| compound | system | theory | remark | nuclear quadrupole interaction constant C_Q(¹¹⁵In) [MHz] | electric field gradient asymmetry parameter |
|---|---|---|---|---|---|
| amorphous InGaZnO4 of low density (5.53 g/cm³) | In atom (with a share of the trapped electrons; neighbours O at 2.17, 2.18, 2.18 and 2.24 Å; nearest metal Ga at 2.62 Å; 3.84 Å from the defect) at interstitial H (charge -1; as a hydroxyl; nearest metals Ga at 2.6 Å, Ga at 2.7 Å, Zn at 2.8 Å, In at 2.9 Å and In at 3.0 Å) | HSE06 on r²SCAN geometries | such values missed their lab check, which had only other elements; a learned potential made the glass; metals trap two of the electrons, and in HSE06 such forms are almost never as stable as charge +1; includes a lasting rearrangement of the glass; the sign means little, as η is near 1 | -256 | 0.98 |